Computed values

Formula; Symmetry; Case; expt.; Theory; Remark; Result
ReZrSe4; Cmmm; -; -; rMS-RPBEl; -; "density of states within about 0.2 eV of the Fermi level 0.616 states/eV per atom; spin polarisation near the Fermi level -12.32 %; largest spin moment on one atom 0.982 μB"
Hf2WAl2Ga; C2/m; [001]–[010] shear strain: +6.75%; -; PBEsol+SOC; -; density of states within about 0.2 eV of the Fermi level 0.670 states/eV per atom
ScPt5In2; I4/mmm; -; -; DFT-PBEsol; -; density of states within about 0.2 eV of the Fermi level 0.302 states/eV per atom
Ba2Ga3Al4Ge; P-4m2; -; -; DFT-PBEsol; -; "density of states within about 0.2 eV of the Fermi level 0.223 states/eV per atom; shear modulus (Hill average) 40.86 GPa; Young's modulus (Hill average) 99.02 GPa; elastic constant C11 96.66 GPa; elastic constant C12 31.86 GPa; elastic constant C13 39.82 GPa"
Co2Ni3; I4/mmm; -; -; vdW-DF-cx; -; "density of states within about 0.2 eV of the Fermi level 1.024 states/eV per atom; spin polarisation near the Fermi level -70.35 %; largest spin moment on one atom 1.627 μB"
TaPd8; I4/mmm; -; -; DFT (LDA); -; density of states within about 0.2 eV of the Fermi level 0.771 states/eV per atom
BaSbAs; P21/m; -; -; DFT-r2SCAN; doubtful; density of states within about 0.2 eV of the Fermi level 0.292 states/eV per atom
Mo3Te2S2; C2/m; -; -; DFT-r2SCAN; -; density of states within about 0.2 eV of the Fermi level 0.604 states/eV per atom
Ba2IrPtO6; Fm-3m; -; -; PBEsol+SOC; -; density of states within about 0.2 eV of the Fermi level 0.657 states/eV per atom
MnAl (manganese aluminum); P4/mmm; -; MnAl (τ, P4/mmm): ordered moment = 1.94 μB (for Mn); DFT (LDA); -; "density of states within about 0.2 eV of the Fermi level 0.644 states/eV per atom; mean Fermi velocity 4.243 10⁵ m/s; spin polarisation near the Fermi level -38.07 %; largest spin moment on one atom 2.020 μB"
WAs; P4/nmm; in the WSi lattice; -; SCAN; -; "density of states within about 0.2 eV of the Fermi level 0.392 states/eV per atom; mean Fermi velocity 7.249 10⁵ m/s"
Ge3SSe2Te3; P3m1; -; -; N12; -; density of states within about 0.2 eV of the Fermi level 0.617 states/eV per atom
MoAu3Te4; P-43m; in the MoCu3Te4 lattice; -; DFT-r2SCAN; -; "density of states within about 0.2 eV of the Fermi level 0.288 states/eV per atom; spin polarisation near the Fermi level 97.07 %; largest spin moment on one atom 1.067 μB"
V6Pb2O; P-3m1; in the Ti6Pb2O lattice; -; DFT-PBEsol; -; density of states within about 0.2 eV of the Fermi level 0.877 states/eV per atom
Ti3W3C4; P3m1; -; -; DFT (LDA); -; density of states within about 0.2 eV of the Fermi level 0.726 states/eV per atom
Ba2MnSeO6; P4/mmm; in the Ba2MnTeO6 lattice; -; r2SCAN+rVV10; -; "density of states within about 0.2 eV of the Fermi level 0.112 states/eV per atom; spin polarisation near the Fermi level 17.26 %; largest spin moment on one atom 3.473 μB"